hexagonal TiS (No. 187)
functional: hybrid DFT (HSE06)
near-Fermi-level density of states (DOS, window half-width ≈ 0.2 eV): 0.102 states/eV per atom

rhombohedral Li<sub>4</sub>CaN<sub>2</sub> (No. 166)
functional: PET-OMat-S (machine-learned potential)
volume: 12 Å³ per atom

tetragonal NiSi (No. 141)
functional: BLYP
near-Fermi-level density of states (DOS, window half-width ≈ 0.2 eV): 0.562 states/eV per atom
mean Fermi speed: 4.468 10⁵ m/s

Sc2InBN4 (Pm)
functional: PBE0
calculated E<sub>g</sub>: 2.8 eV

cubic Pd<sub>2</sub>AuSn (No. 225)
functional: AM05
remark: doubtful: it includes the strain energy of another functional's geometry
E<sub>f</sub>: -0.4 eV atom⁻¹

MoW2Ru9 (P-3m1)
functional: DFT-PBEsol
volume: 14 Å³ per atom

orthorhombic SrCaNb<sub>2</sub>B<sub>8</sub> (No. 71)
functional: PET-OMat-S (machine-learned potential)
bulk modulus B<sub>0</sub>: 180 GPa

trigonal CuNiSb<sub>2</sub> (No. 164)
functional: vdW-DF-C09
E<sub>f</sub>: 0.0 eV atom⁻¹

orthorhombic FeWB<sub>4</sub> (No. 71)
functional: DFT-PBEsol
calculated E<sub>g</sub>: 0.0 eV

orthorhombic Mg<sub>2</sub>Cd<sub>2</sub>ZnSe<sub>5</sub> (No. 44)
functional: M06-SX
calculated minimum direct band gap: 2.487 eV

K2CdGeS4 (C2), on the lattice of K2CdSnS4
functional: DFT (r2SCAN)
calculated E<sub>g</sub>: 2.7 eV

calcite CaCO<sub>3</sub>, at p = 8 GPa
functional: hybrid DFT (HSE06)
lattice parameter a: 4.949 Å
lattice constant c: 16.14 Å
crystal density: 2.914 g cm⁻³
mean nearest-neighbour distance: 1.482 Å
minimum first-shell coordination distance d<sub>min</sub> of Ca: 2.298 Å
longest Ca bond length in the first coordination shell: 2.298 Å
lab value: CaCO3 (calcite, R-3c) at ambient pressure: a = 4.99, c = 17 Å, density 2.72 g/cm³

NaCl-type NaBr, +3.38% [110]/[001] shear strain
functional: hybrid DFT (HSE06)
calculated E<sub>g</sub>: 5.3 eV
lab value: unstrained NaBr (rock-salt, Fm-3m): band gap 7.5 eV (approximate)

rhombohedral CdS (No. 160)
functional: DFT (r2SCAN)
lowest zone-center optical phonon frequency (negative if imaginary): 25.61 cm⁻¹
mean high-frequency relative permittivity: 5.465
isotropically averaged refractive index n(λ → ∞): 2.338
lab value: CdS (phase not stated): refractive index 2.51 (at 589 nm, hexagonal form); CdS (wurtzite, P63mc): electronic permittivity 5.31

monoclinic BaCa<sub>2</sub>I<sub>2</sub>Br<sub>4</sub> (No. 5)
functional: DFT-PBEsol
isotropic aggregate V<sub>S</sub>: 1.205 km s⁻¹
Debye temperature from elastic wave velocities: 120.4 K

tetragonal Ba<sub>2</sub>GeSiN<sub>4</sub> (No. 82)
functional: DFT (r2SCAN)
E<sub>f</sub>: -0.9 eV atom⁻¹